With r2SCAN+rVV10, we obtain for one CO molecule in GeSe2 in the amorphous state (at one cell's bottleneck, centred 2.44 Å from the nearest atom of the undisturbed glass, closest contact O to Se 2.87 Å, at the transition state) (remark: a learned potential made the glass; what the saddle joins is unconfirmed; the top is approximate, as no saddle converged) a highest harmonic eigenfrequency of the guest with the glass immobilised of 2130 1/cm, a 2nd largest harmonic wavenumber of the guest species with the host immobilized of 210 1/cm, an ω_harm of the guest (3rd highest mode, fixed host) of 200 1/cm, a harmonic vibrational frequency of the guest's 4th highest mode with the glass atoms frozen of 130 1/cm and a harmonic vibrational frequency of the guest's 5th highest mode with the glass atoms frozen of 100 1/cm.
With r2SCAN+rVV10, we obtain for one CH4 molecule in TiSi2O6 in the amorphous state (at one cell's bottleneck, in a ring of 1 Ti, 7 Si and 8 O atoms, centred 1.74 Å from the nearest atom of the undisturbed glass, closest contact H to O 2.19 Å, at the transition state) (remark: a learned potential made the glass) a harmonic vibrational frequency of the guest's 7th highest mode with the glass atoms frozen of 1360 1/cm, a harmonic vibrational frequency of the guest's 8th highest mode with the glass atoms frozen of 1350 1/cm, a harmonic vibrational frequency of the guest's 9th highest mode with the glass atoms frozen of 1350 1/cm, a harmonic vibrational frequency of the guest's 10th highest mode with the glass atoms frozen of 490 1/cm, a harmonic vibrational frequency of the guest's 11th highest mode with the glass atoms frozen of 450 1/cm and a harmonic vibrational frequency of the guest's 12th highest mode with the glass atoms frozen of 390 1/cm.